Computed values

Q: What does r²SCAN give for monoclinic ScWMo$_{4}$ (No. 12) (uniaxial strain ∥ [001]: +2%, transverse dimensions constant)?
A: The density of states within about 0.2 eV of the Fermi level is 0.670 states/eV per atom, the energy relative to the unstrained cell is 7.073 meV/atom and the uniaxial stress, positive in tension is 6.966 GPa.

Task: estimate the HSE result for orthorhombic ZrNbCN (No. 51).
Answer: density of states within about 0.2 eV of the Fermi level 0.160 states/eV per atom